Computed values

[LAK] ordered In0.8Ga0.2P0.6As0.4(11-20) slab [No. 160], 8.3 Å film: E_vac − E_CBM = 3.8 eV
[r²SCAN+D3(BJ)] MgCl2, sheet: E_vac − E_CBM = 1.5 eV
[DFT (LDA)] ordered BiSbS1.5Te1.5, 2D sheet (remark: doubtful): E_vac − E_CBM = 5.2 eV
[PBE+D3(BJ)] ordered InSe0.5S0.5 [No. 160], 2D sheet, 4 layers (remark: doubtful): E_vac − E_CBM = 5.2 eV
[PBEsol+D3(BJ)] MgZn3O4 [P3m1], (11-20) surface, 6.5 Å film: E_vac − E_CBM = 4.2 eV
[DFT-PBEsol] GaS, Zn substituting for Ga in a sheet, 1 in 18 (remark: doubtful): E_vac − E_CBM = 5.8 eV
[DFT-PBEsol] ordered In0.6Ga0.4P0.6As0.4(010) slab [No. 44], 4.1 Å film: E_vac − E_CBM = 3.9 eV
[DFT-PBEsol] Ga2Se3, (010) slab, about 12 Å thick, with Te for the outermost Se: E_vac − E_CBM = 4.1 eV